Computed values

crystal, system, method, result
abstraction TS for BBr3(g) + GeH3(g) → BBr2(g) + GeH3Br(g), doublet path, ωB97X-D3(BJ), B-Br distance (breaking bond) 2.39 Å; B-Br Mayer bond order (breaking bond) 0.49; Ge-Br distance (forming bond) 2.36 Å; Ge-Br Mayer bond order (forming bond) 0.81
gas-phase formation of BBr2OOH and HBr from BBr3 and H2O2 by protonolysis, -, ωB97X-D3(BJ), B-Br distance (reacting bond in the first reactant) 1.89 Å; B-Br Mayer bond order (reacting bond in the first reactant) 1.38; Hirshfeld charge on the B in the first reactant 0.09 e; H-O distance (reacting bond in the second reactant) 0.97 Å; H-O Mayer bond order (reacting bond in the second reactant) 0.98
the gas-phase protolysis BBr3 + CH3CH2OH → BBr2OCH2CH3 + HBr, -, ωB97X-D3(BJ), B-Br distance (reacting bond in the first reactant) 1.89 Å; B-Br Mayer bond order (reacting bond in the first reactant) 1.38; Hirshfeld charge on the B in the first reactant 0.09 e; H-O distance (reacting bond in the second reactant) 0.96 Å; H-O Mayer bond order (reacting bond in the second reactant) 0.98